Simulation summary

SiBr2I2 adsorbed on Si-terminated NbSi2(10-12)
functional: detailed balance with unit sticking on optB88-vdW//rev-vdW-DF2
remark: the same calculation in rev-vdW-DF2 missed its lab check on binding energies
log10 of the thermal desorption rate constant k_des in s⁻¹ at 200 °C: 9.2
log10 of the thermal desorption rate constant k_des in s⁻¹ at 300 °C: 10.6
log10 of the thermal desorption rate constant k_des in s⁻¹ at 400 °C: 11.5

amorphous In-Ga-Zn oxide (In:Ga:Zn = 1:3:6), Ga atom (bonded to 4 O; 2.70 Å from the defect) at interstitial H (charge -1; as H on metal; nearest metals Ga at 1.6 Å, Zn at 1.9 Å, Zn at 2.6 Å, Ga at 2.7 Å and Ga at 3.1 Å)
functional: LAK on r2SCAN geometries
remark: such values missed their lab check; a learned potential made the glass; usually not the lowest form at this charge
⁷¹Ga quadrupolar coupling constant C_Q: -10.2 MHz

antipolar orthorhombic (Pbca) ZrO2 with Y on 12.5% of the cation sites, Ti on 6.25% of the cation sites and compensating vacancies on 3.12% of the O sites, stress-free, one quasi-random Zr26Y4Ti2O62 cell
functional: r2SCAN+rVV10
effective coordination number of O: 3.3
average bond length of O: 2.132 Å

tetragonal perovskite BaTiO3, copper-for-barium substitution (Cu_Ba)
functional: G₀W₀@r2SCAN + r2SCAN relaxation energies
remark: the perfect host is probably unstable at 0 K; less sure for a partly filled d or f shell; the host's gap is unsure; a doubtful quasiparticle; not converged with the cell's size; not checked against measurements
(0/−) thermodynamic transition level above the valence band edge: 3.14 eV